Computed values

1. CsK2Bi in Immm: GGA-PBEsol heat of formation -0.40 eV atom⁻¹
2. Ta₂Al₃Pb in Fmmm, orthorhombic: HSE heat of formation 0.09 eV atom⁻¹